formula; symmetry; case; lab value; method; remark; result
MoZrN2; No. 187; -; -; DFT-PBE; -; "mass density 8.112 g/cm^3; mean NN distance 2.197 Å; cell parameter a 3.001 Å; average Mo-site bond length (6 nearest neighbors) 2.156 Å"
AuAg3In3Ga; No. 38; ε_biax = -3% in the (010) plane; -; DFT-PBE; -; "cell parameter a 5.069 Å; unit-cell parameter b 6.591 Å; c-axis length 9.723 Å; mass density 9.556 g/cm^3; mean NN distance 2.894 Å; distance from gold to the closest atom in its first coordination shell 2.885 Å"
InBNAs; P3m1; on the lattice of InBNP; -; rev-vdW-DF2; -; DOS within ~0.2 eV of EF 0.377 states/eV per atom
argutite (GeO2); -; -; -; PET-OMat-S+D3(BJ) (machine-learned potential); -; wavenumber of the lowest-lying optical phonon at the Brillouin zone centre (negative if imaginary) 113.8 cm^-1
KGdO2; R-3m; -; -; DFT-PBEsol; without LO-TO splitting; highest-frequency Γ mode without LO–TO splitting 462 cm^-1
ordered Mg0.5Cd0.5S0.5Se0.5; No. 160; -1.2% uniaxial strain parallel to [0001]; -; PET-OMat-S (machine-learned potential); -; volume 26.3 Å^3/atom
In6P3As2Sb; No. 115; pressurized to 8 GPa; -; DFT-PBEsol; -; "cell parameter a 4.130 Å; c-axis length 17.45 Å; mass density 5.877 g/cm^3; mean NN distance 2.502 Å; distance from phosphorus to the closest atom in its first coordination shell 2.477 Å; distance from P to its farthest first-shell neighbor 2.478 Å"
Ni2ReSn; No. 225; -; -; SevenNet-l3i5 (machine-learned potential); without LO-TO splitting; highest-frequency Γ mode without LO–TO splitting 178 cm^-1
MgAlLuO4; No. 107; -; -; DFT-PBE; -; reciprocal of the direction-averaged inverse hole effective mass 1.196 m₀
GaIn2As2Sb; P3m1; -; -; DFT-r2SCAN; -; wavenumber of the lowest-lying optical phonon at the Brillouin zone centre (negative if imaginary) 34.55 cm^-1
Co2Pt3Ni3; Pmmm; -; -; MACE-MPA-0 (machine-learned potential); -; formation energy per atom -0.06 eV per atom
TiMn2 Laves phase; -; +3% [1-100] uniaxial strain, lateral dimensions fixed; -; PET-OMAD-S (machine-learned potential); -; "energy difference ΔE with respect to the unstrained lattice 8.823 meV per atom; uniaxial tensile stress (negative in compression) 7.548 GPa"
CoPt2NiAl4; Amm2; +1.5% biaxial strain in the (001) plane; -; PET-OMat-S (machine-learned potential); -; "energy difference ΔE with respect to the unstrained lattice 4.041 meV per atom; half-trace of the in-plane stress tensor (compression negative) 3.367 GPa"
SrC2N2S2; C2/c; -; -; DFT-PBEsol; doubtful; electron band mass 1.59 m₀
InGaN2; P-4m2; +5.4% shear strain between [110] and [001]; -; GFN1-xTB (tight binding); -; "energy difference ΔE with respect to the unstrained lattice 6.798 meV per atom; shear stress τ 2.719 GPa"
Li7Pb2; No. 65; -0.75% uniaxial strain parallel to [100]; unstrained Li7Pb2 (hexagonal, P321): density 4.59 g/cm³ (X-ray density, X-ray diffraction); DFT-r2SCAN; -; "cell parameter a 9.961 Å; unit-cell parameter b 13.98 Å; c-axis length 4.768 Å; mass density 4.632 g/cm^3; mean NN distance 2.778 Å; distance from lithium to the closest atom in its first coordination shell 2.716 Å"